* Sn2GeSiO8 (space group Cmmm): PBE a-axis lattice constant 6.427 Å, lattice constant b 6.566 Å, c-axis length 6.071 Å